{"compound": "bare (110) face of tungsten", "system": "tris(dimethylamino)silane adsorbed on a full inhibitor layer of butanethiol (bound by BuSH → C4H9S* + ½ H2; 6.1 per nm²), 1.48 nm² periodic slab model", "method": "optB88-vdW//r2SCAN+rVV10", "remark": "not checked against measurements", "molecular adsorption energy (negative if bound) [eV]": -0.64}
{"compound": "a-HfO₂ (6.7 OH/nm²)", "system": "reaction [C2H5O]* + Hf(NEtMe)4 → NEtMe* + [C2H5O]Hf(NEtMe)3 (Hf(NEtMe)4 = tetrakis(ethylmethylamido)hafnium) at a full inhibitor layer of ethanol (bound by EtOH + OH* → C2H5O* + H2O; 5.9 per nm²), less one molecule per cell,, 1.19 nm² periodic slab model", "method": "HSE06-D3(BJ)//r2SCAN+rVV10", "remark": "not checked against measurements; crowded by its periodic images; from a constrained structure, not a true saddle; one patch of a glass that a learned potential made", "activation barrier from the adsorbed state [eV]": 2.18}